- rhombohedral IGZO (ZnInGaO₄) in R3m, rhombohedral, point defect As_Zn, modeled as ordered, q = +1 defects at 1E20/cm³, 300 K, single-mode relaxation-time approximation, no phonon scattering by electrons or holes: PBEsol (partly with r²SCAN force constants) + T-matrix and Boltzmann transport (remark: the same calculation in r2SCAN missed its lab check on dopants that give free carriers; the defect's scattering is probably a little low; the real, disordered material conducts heat much less well; rough, as it relaxed to another structure than r2SCAN's; that move may be an artifact of one k-point) phonon MFP at 50% thermal conductivity accumulation 100 nm